Compound	Symmetry	Theory	Result
orthorhombic Ag$_2$AlF$_5$	Immm	r2SCAN meta-GGA	rms atomic displacement of silver per Cartesian direction at 298 K 0.124 Å; rms atomic displacement of aluminum per Cartesian direction at 298 K 0.091 Å; rms atomic displacement of fluorine per Cartesian direction at 298 K 0.129 Å
tetragonal BeAl$_2$S$_4$	I$\bar{4}$2m	r2SCAN meta-GGA	rms atomic displacement of beryllium per Cartesian direction at 298 K 0.098 Å; rms atomic displacement of aluminum per Cartesian direction at 298 K 0.086 Å; rms atomic displacement of sulfur per Cartesian direction at 298 K 0.088 Å
hexagonal V$_3$AlC$_2$	P6$_3$/mmc	r2SCAN meta-GGA	rms atomic displacement of vanadium per Cartesian direction at 298 K 0.050 Å; rms atomic displacement of aluminum per Cartesian direction at 298 K 0.072 Å; rms atomic displacement of carbon per Cartesian direction at 298 K 0.057 Å
orthorhombic gallium(III) selenide	-	r²SCAN+rVV10	rms atomic displacement of gallium per Cartesian direction at 298 K 0.104 Å; rms atomic displacement of selenium per Cartesian direction at 298 K 0.106 Å
orthorhombic BaMnO$_2$Br	Cmcm	r²SCAN+U	rms atomic displacement of barium per Cartesian direction at 298 K 0.104 Å; rms atomic displacement of manganese per Cartesian direction at 298 K 0.103 Å; rms atomic displacement of oxygen per Cartesian direction at 298 K 0.109 Å; rms atomic displacement of bromine per Cartesian direction at 298 K 0.132 Å
Li3P7	P212121	r2SCAN meta-GGA	rms atomic displacement of lithium per Cartesian direction at 298 K 0.173 Å; rms atomic displacement of phosphorus per Cartesian direction at 298 K 0.130 Å
rhombohedral Na$_4$La$_3$CeS$_8$	R$\bar{3}$m	r²SCAN+rVV10	rms atomic displacement of sodium per Cartesian direction at 298 K 0.140 Å; rms atomic displacement of lanthanum per Cartesian direction at 298 K 0.092 Å; rms atomic displacement of cerium per Cartesian direction at 298 K 0.091 Å; rms atomic displacement of sulfur per Cartesian direction at 298 K 0.099 Å
MgIn2Te4	I-4	r²SCAN+rVV10	rms atomic displacement of magnesium per Cartesian direction at 298 K 0.139 Å; rms atomic displacement of indium per Cartesian direction at 298 K 0.132 Å; rms atomic displacement of tellurium per Cartesian direction at 298 K 0.128 Å
Sr3AsN	Pnma	r²SCAN+rVV10	rms atomic displacement of strontium per Cartesian direction at 298 K 0.112 Å; rms atomic displacement of arsenic per Cartesian direction at 298 K 0.116 Å; rms atomic displacement of nitrogen per Cartesian direction at 298 K 0.092 Å
AgHg2AlTe4	I-42m	r²SCAN+rVV10	rms atomic displacement of silver per Cartesian direction at 298 K 0.185 Å; rms atomic displacement of mercury per Cartesian direction at 298 K 0.192 Å; rms atomic displacement of aluminum per Cartesian direction at 298 K 0.127 Å; rms atomic displacement of tellurium per Cartesian direction at 298 K 0.140 Å
BaSi2O5	C2/c	r2SCAN meta-GGA	rms atomic displacement of barium per Cartesian direction at 298 K 0.100 Å; rms atomic displacement of silicon per Cartesian direction at 298 K 0.083 Å; rms atomic displacement of oxygen per Cartesian direction at 298 K 0.116 Å
orthorhombic Cu$_2$CdSiTe$_2$Se$_2$	Fmm2	r²SCAN+rVV10	rms atomic displacement of copper per Cartesian direction at 298 K 0.139 Å; rms atomic displacement of cadmium per Cartesian direction at 298 K 0.138 Å; rms atomic displacement of silicon per Cartesian direction at 298 K 0.099 Å; rms atomic displacement of tellurium per Cartesian direction at 298 K 0.109 Å; rms atomic displacement of selenium per Cartesian direction at 298 K 0.109 Å
rhombohedral BaNi$_{12}$B$_6$	R$\bar{3}$m	r2SCAN meta-GGA	rms atomic displacement of barium per Cartesian direction at 298 K 0.072 Å; rms atomic displacement of nickel per Cartesian direction at 298 K 0.065 Å; rms atomic displacement of boron per Cartesian direction at 298 K 0.077 Å
NiZnSb	F-43m	r2SCAN meta-GGA	rms atomic displacement of nickel per Cartesian direction at 298 K 0.087 Å; rms atomic displacement of zinc per Cartesian direction at 298 K 0.096 Å; rms atomic displacement of antimony per Cartesian direction at 298 K 0.078 Å
hexagonal Ba$_3$Mn$_2$HfO$_9$	P6$_3$/mmc	r²SCAN+U	rms atomic displacement of barium per Cartesian direction at 298 K 0.076 Å; rms atomic displacement of manganese per Cartesian direction at 298 K 0.053 Å; rms atomic displacement of hafnium per Cartesian direction at 298 K 0.053 Å; rms atomic displacement of oxygen per Cartesian direction at 298 K 0.077 Å
rhombohedral sodium metathioborate	R$\bar{3}$c	r2SCAN meta-GGA	rms atomic displacement of sodium per Cartesian direction at 298 K 0.198 Å; rms atomic displacement of boron per Cartesian direction at 298 K 0.140 Å; rms atomic displacement of sulfur per Cartesian direction at 298 K 0.159 Å